Calculated properties

PtAg5 [#189] was studied in DFT-r2SCAN (remark: metallic, and in good metals electrons carry most of the heat), where its Wiedemann–Franz electronic thermal conductivity at room temperature equals 260 W/m·K, its Pugh's ratio B/G equals 3.49, its longitudinal wave speed cL equals 3.77 km/s, its transverse elastic wave velocity vt equals 1.71 km/s, its average sound speed v_avg equals 1.93 km/s, its Debye characteristic temperature equals 224 K and its κph,min equals 0.61 W/m·K.